Simulation summary

Q: What does rev-vdW-DF2 give for the surface step SiCl$_3$OC(CH$_3$)(CHC(CH$_3$)(O))* → acac* + SiCl$_3$* on the Ni/Si-terminated NiSi(111) surface (acac: acetylacetonate) (remark: this method missed its lab check; a lower, chelated state may have been missed; only an estimate, as no saddle converged)?
A: The forward activation barrier from the adsorbed reactant is 1.13 eV.

Task: estimate the HSE06 on r2SCAN+rVV10 geometries result for a vacancy of O at the 180° domain wall on (010) in polar orthorhombic (Pca21) HfO2 (with the tetragonal pattern reversed and the polar layers in register, which is locally Pbca, charge +2, defect at (0.25, 0.25, 0.25) of the non-polar parent's cell, 4-fold O site, one defect per 53 Å² of wall, wall moving with oxygen staying in its cation tetrahedron) (remark: not checked against measurements).
Answer: clean-wall barrier for an equal wall area 1.934 eV

Q: What does DD-r2SCAN give for an Y atom occupying a La lattice site (Y$_{\mathrm{La}}$) in hexagonal La$_2$O$_3$ (P$\bar{3}$m1) (charge-state-specific ground-state geometry) (remark: not checked against measurements)?
A: The charge-state +1 relaxation volume, Fermi level pinned to the valence band edge is -3.7 Å^3 and the relaxation volume for q = +1, E$_F$ at the CBM is -3.3 Å^3.

Task: estimate the PBE0-D3(BJ)/SMD//B3LYP-D4 result for Ge–H bond scission by HF$_2$⁻(aq) in the Ge(GeH$_3$)(OH)$_2$-H cluster model of germanium (explicit solvation by 3 further H2O, 1 mol dm⁻³ etchant, direct mechanism involving no adduct, as an alternative to the lowest route found) (remark: this method missed its lab check; ωB97M-V's barriers for Ge and SiGe are far above those from measured etch rates).
Answer: ΔG‡(25 °C, largest rise from reactants or any earlier minimum) 116.6 kJ/mol

Q: What does optB88-vdW//rev-vdW-DF2 give for SiHCl$_3$* → SiHCl$_2$* + Cl* on Ru/Si-terminated RuSi(110) with the CsCl structure (remark: the same calculation in rev-vdW-DF2 missed its lab check; it probably has a faster way to split; DFT didn't follow the whole path)?
A: The forward activation barrier from the adsorbed reactant is 0.66 eV and the transition-state energy referenced to the vapour-phase reactant is 0.23 eV.

Task: estimate the LAK on r2SCAN geometries result for an O atom (bonded to 1 In, 1 Ga and 2 Zn at 1.91 to 2.26 Å) in low-density a-InGaZnO$_4$ model with ρ = 4.75 g·cm⁻³ (defect-free, melt-quenched sample 1) (remark: such values missed their lab check; a learned potential made the glass).
Answer: ¹⁷O quadrupole coupling constant (C_Q) -3.05 MHz

Q: What does r2SCAN give for Ba on Si's site in diamond cubic Si (Fd-3m) (remark: may be far off, from a poor partition)?
A: The QTAIM charge of the Ba atom with the defect in the +1 charge state is 1.13 e, the QTAIM charge of the Ba atom with the defect in the 0 charge state is 1.09 e and the QTAIM charge of the Ba atom with the defect in the -1 charge state is 1.11 e.

Q: What does rev-vdW-DF2 give for Al in place of one W atom 4.4 Å below the W(110) surface (remark: this method missed its lab check on pure metals)?
A: The substitutional energy of Al at the W site (μ_Al and μ_W from the pure solids) is 0.08 eV.

Task: estimate the optB88-vdW//rev-vdW-DF2 result for the reaction CH3C(CH2)CH3* → CH3C(CH2)CH2* + H* on Si-terminated tetragonal MoSi2(112) (remark: the same calculation in rev-vdW-DF2 missed its lab check).
Answer: forward activation barrier from the adsorbed reactant 0.70 eV and transition-state energy referenced to the vapour-phase reactant -0.49 eV

Q: What does r2SCAN with semicore states give for a Zn atom (bonded to 4 O at 1.91 to 2.07 Å) in amorphous In-Zn oxide (In:Zn = 2:1) (defect-free, quenched sample 2) (remark: such values missed their lab check; a learned potential made the glass; the sign means little, as η is near 1)?
A: The ⁶⁷Zn NQCC (C_Q) is 28.7 MHz.

Task: estimate the HSE06-D3//r2SCAN+rVV10 result for MeSO3H adsorbed on Si0.5Ge0.5(100)-(2×1), with one H on each dimer atom (coverage 0.82 per nm², intact) (remark: not checked against measurements; one random arrangement of the alloy).
Answer: adsorption energy, defined as E(adsorbate/surface) − E(surface) − E(free adsorbate) -0.53 eV

Task: estimate the r2SCAN-D4//ωB97X-D3(BJ) result for the gas-phase ion-pair formation e⁻ + CoF3 → CoF2⁺ + F⁻ + e⁻ (remark: not checked against measurements).
Answer: thermodynamic threshold (T = 0 K) 10.91 eV

Q: What does scalar-relativistic CCSD(T) give for an isolated B⁰–Tl⁰ atom pair (lowest electronic state found, classical scattering, repulsive part of the potential, vs. center-of-mass energy) (remark: not checked against measurements)?
A: The momentum-transfer cross section at 100 eV is 2.83 Å², the momentum-transfer cross section at 300 eV is 1.63 Å², the momentum-transfer cross section at 1000 eV is 0.789 Å² and the momentum-transfer cross section at 3000 eV is 0.355 Å².

Task: estimate the ωB97M-V/C-PCM//B3LYP-D4 result for the aqueous reaction Si(NH$_2$)$_2$(OH)-N(SiH$_3$)$_2$ + F⁻ (Si–N cleavage, SiN_x cluster model) (3 additional explicit water molecules, 1 M etchant, associative mechanism) (remark: this method missed its lab check; the change with temperature is unreliable; ωB97M-V's Si-N barriers are far below those from measured etch rates).
Answer: log10 of the per-bond transition state theory rate in s⁻¹ at 80 °C in 1 M etchant -1.2

Q: What does HSE06 on r2SCAN geometries give for a Ga atom (bonded to 5 O; to 4 O without the defect; 3.46 Å from the defect) at an O vacancy (charge +2; the missing O was bonded to 1 In and 2 Ga; nearest metals Ga at 2.2 Å, In at 2.6 Å, Ga at 3.0 Å, Zn at 3.4 Å and In at 3.5 Å) in amorphous In-Ga-Zn-O (In:Ga:Zn = 1:3:2) (remark: such values missed their lab check; a learned potential made the glass; includes a lasting rearrangement of the glass)?
A: The quadrupole interaction constant C_Q of the ⁷¹Ga nucleus is 12.8 MHz.

Task: estimate the r2SCAN result for a Ga atom (bonded to 4 O; to 5 O without the defect; 2.28 Å from the defect) at an O vacancy holding one H (charge +1; as H on metal; the missing O was bonded to 2 In, 1 Ga and 1 Zn; nearest metals In at 2.0 Å, In at 2.2 Å, Ga at 2.3 Å, Zn at 2.9 Å and Ga at 3.3 Å) in amorphous In-Ga-Zn-O (In:Ga:Zn = 3:1:2) (remark: not checked against measurements; a learned potential made the glass; without the cell's charged background, about 0.2 eV higher per unit of positive charge; with the core hole its sign may differ).
Answer: ΔE$_B$(Ga 1s, initial state) with respect to the pristine-film Ga average 0.23 eV and ΔE$_B$(Ga 1s, initial state) with respect to the same site in the defect-free cell 0.07 eV